{"compound": "ZrBa₂SeS₃", "space_group": "#71", "method": "r2SCAN+rVV10", "effective electron mass in the a direction [m₀]": 0.17, "b-axis electron effective mass [m₀]": 0.19}
{"compound": "Bi2Sn3Te6", "space_group": "R-3m", "method": "r2SCAN+rVV10", "effective mass of conduction electrons within the a–b plane [m₀]": 0.19, "m_e*[001] [m₀]": 0.76}
{"compound": "InCsBr₃", "space_group": "#2", "method": "r2SCAN+rVV10", "conduction-band effective mass 19° off the ac-plane normal [m₀]": 0.75, "electron m* at 8° relative to [101] [m₀]": 1.3, "m_e* at 27° from the (100) plane normal [m₀]": 7.3}
{"compound": "C12H12Na2O14Rb2", "space_group": "P-1", "method": "r2SCAN+rVV10", "electron effective mass along a direction 11° from [001] [m₀]": 7.8, "conduction-band effective mass 11° off the ac-plane normal [m₀]": 20, "m_e* at 10° from the (100) plane normal [m₀]": 33}
{"compound": "C14H21N3OS", "space_group": "P-1", "method": "r2SCAN+rVV10", "m_e* at 13° from the (100) plane normal [m₀]": 2.0, "conduction-band effective mass at 11° to the b direction [m₀]": 6.9}
{"compound": "Sr2PbSnO6", "space_group": "P21/c", "method": "r2SCAN meta-GGA", "b-axis electron effective mass [m₀]": 0.43, "electron effective mass at 3° from the normal to the ab plane [m₀]": 0.52, "m_e* (3° from [100]) [m₀]": 0.60}
{"compound": "TlK₃Cs₂F₆", "space_group": "#12", "method": "r2SCAN meta-GGA", "b-axis electron effective mass [m₀]": 0.40, "electron effective mass at 19° from the normal to the ab plane [m₀]": 44}
{"compound": "CaSi₇N₁₀", "space_group": "#7", "method": "r2SCAN meta-GGA", "b-axis electron effective mass [m₀]": 0.52, "m_e* (7° from [100]) [m₀]": 0.58, "electron effective mass at 7° from the normal to the ab plane [m₀]": 0.67}
{"compound": "MgSnF4", "space_group": "Cmc21", "method": "r2SCAN meta-GGA", "m_e*[001] [m₀]": 0.56, "b-axis electron effective mass [m₀]": 0.88, "effective electron mass in the a direction [m₀]": 1.0}
{"compound": "Sb₄SiTe₇", "space_group": "#164", "method": "r2SCAN+rVV10", "effective mass of conduction electrons within the a–b plane [m₀]": 0.19, "m_e*[001] [m₀]": 0.81}
{"compound": "ScAgSeS", "space_group": "#160", "method": "r2SCAN meta-GGA", "effective mass of conduction electrons within the a–b plane [m₀]": 0.68, "m_e*[001] [m₀]": 1.1}
{"compound": "ZrO2", "space_group": "C2/m", "method": "r2SCAN meta-GGA", "b-axis electron effective mass [m₀]": 1.4, "m_e* at 3° from the (100) plane normal [m₀]": 3.1, "electron effective mass along a direction 3° from [001] [m₀]": 7.7}
{"compound": "Y₂H₂Br₃Cl", "space_group": "#156", "method": "r2SCAN+rVV10", "effective mass of conduction electrons within the a–b plane [m₀]": 2.0, "m_e*[001] [m₀]": 1.2}
{"compound": "CsRbCdH4", "space_group": "Cmcm", "method": "r2SCAN meta-GGA", "m_e*[001] [m₀]": 0.50, "effective electron mass in the a direction [m₀]": 0.62, "b-axis electron effective mass [m₀]": 0.71}
{"compound": "Ba2AcPaAs4", "space_group": "P2/m", "method": "r2SCAN+rVV10", "electron m* at 2° relative to [101] [m₀]": 0.34, "b-axis electron effective mass [m₀]": 0.36, "electron m* at 4° relative to [101̄] [m₀]": 0.96}
{"compound": "SrSbO₂Cl", "space_group": "#63", "method": "r2SCAN meta-GGA", "m_e*[001] [m₀]": 0.55, "effective electron mass in the a direction [m₀]": 0.95, "b-axis electron effective mass [m₀]": 1.4}
{"compound": "Ag₃CsSe₂", "space_group": "#164", "method": "r2SCAN+rVV10", "effective mass of conduction electrons within the a–b plane [m₀]": 0.45, "m_e*[001] [m₀]": 0.42}
{"compound": "Cs2VOF5", "space_group": "I4mm", "method": "r2SCAN meta-GGA", "effective mass of conduction electrons within the a–b plane [m₀]": 31, "m_e*[001] [m₀]": 50}
{"compound": "YbEuI₄", "space_group": "#10", "method": "r2SCAN+rVV10", "b-axis electron effective mass [m₀]": 0.45, "m_e*[001] [m₀]": 0.46, "effective electron mass in the a direction [m₀]": 2.2}
{"compound": "TaI₂Cl₂", "space_group": "#71", "method": "r2SCAN+rVV10", "m_e*[001] [m₀]": 1.2, "effective electron mass in the a direction [m₀]": 3.2, "b-axis electron effective mass [m₀]": 3.6}
{"compound": "AgLa₂P₂O", "space_group": "#12", "method": "r2SCAN meta-GGA", "electron effective mass at 17° from the normal to the ab plane [m₀]": 0.24, "b-axis electron effective mass [m₀]": 0.51, "m_e* (17° from [100]) [m₀]": 2.1}
{"compound": "MnZnRbCl₅", "space_group": "#15", "method": "r2SCAN+U+rVV10", "electron effective mass at 9° from the normal to the ab plane [m₀]": 0.48, "b-axis electron effective mass [m₀]": 0.50, "m_e* (9° from [100]) [m₀]": 0.65}
{"compound": "C₁₅H₁₈N₂", "space_group": "#2", "method": "r2SCAN+rVV10", "m_e* at 21° from the (100) plane normal [m₀]": 2.9, "electron effective mass along a direction 17° from [001] [m₀]": 3.5, "conduction-band effective mass 13° off the ac-plane normal [m₀]": 8.3}
{"compound": "CrBiSr₂O₆", "space_group": "#12", "method": "r2SCAN+U", "b-axis electron effective mass [m₀]": 0.66, "electron effective mass along a direction 4° from [001] [m₀]": 0.68, "m_e* at 4° from the (100) plane normal [m₀]": 0.77}